DFT results

According to PBE, the 2H-zinc sulphide (10-10) surface (10.0 Å film) has a surface energy σ of 0.37 J/m2.
According to SevenNet-l3i5+D3(BJ) (machine-learned potential), the Cs2F6NaSc (110) surface [Fm-3m] (6.1 Å film) has a surface energy σ of 0.48 J/m2.
According to PBE+D3, the zinc-blende indium phosphide (110) surface [F-43m] (6.3 Å film) (remark: doubtful: it includes the strain energy of another functional's geometry) has a surface energy σ of 0.79 J/m2. Measurements on it find a surface energy of 0.86 J/m² (single crystal, (110) face, indentation bend fracture).
According to rSCAN, the (11-20) surface of CuPt-ordered In2PAs [R3m] (8.4 Å film) (remark: doubtful: it includes the strain energy of another functional's geometry) has a surface energy σ of 0.61 J/m2.
According to PW91, the Al5Cd2 (100) surface [I4/mmm] (4.4 Å film) (remark: doubtful: it includes the strain energy of another functional's geometry) has a surface energy σ of 0.81 J/m2.
According to rev-vdW-DF2, the (100) surface of NbPSe [Immm] (8.6 Å film) (remark: doubtful: it includes the strain energy of another functional's geometry) has a surface energy σ of 1.47 J/m2.
According to SevenNet-l3i5+D3(BJ) (machine-learned potential), the (100) surface of beta-Ga2O3 [C2/m] (6.0 Å film) has a surface energy σ of 0.68 J/m2.
At the PET-OMAD-S (machine-learned potential) level, the L10 PtZn (110) surface (18.3 Å film) shows a surface energy σ of 1.70 J/m2.
According to PBEsol, the Ga2In3Sb5 (100) surface [C2] (20.1 Å film) has a surface energy σ of 0.63 J/m2.
According to PBEsol, the α-PbO2-type tin dioxide (100) surface (9.6 Å film) has a surface energy σ of 1.78 J/m2.
According to PBEsol, the (010) surface of Be2CdZnTe3Se [Cm] (10.3 Å film) has a surface energy σ of 0.37 J/m2.
According to LDA, the (100) surface of In3Ga2PAs4 [Imm2] (6.3 Å film) (remark: doubtful: it includes the strain energy of another functional's geometry) has a surface energy σ of 0.74 J/m2.
At the SevenNet-l3i5 (machine-learned potential) level, the ClFOPb2 (110) surface [Cmme] (5.3 Å film) shows a surface energy σ of 0.28 J/m2.
At the MACE-MPA-0 (machine-learned potential) level, the (100) surface of MgCd2Zn3O6 [C2] (5.1 Å film) shows a surface energy σ of 0.82 J/m2.
According to r²SCAN, the GeSiTa (0001) surface [P3_212] (8.9 Å film) (remark: doubtful: it includes the strain energy of another functional's geometry) has a surface energy σ of 2.17 J/m2.
At the PBE level, the Ge2SeSnTe2 (11-20) surface [P3m1] (6.3 Å film) shows a surface energy σ of 0.32 J/m2.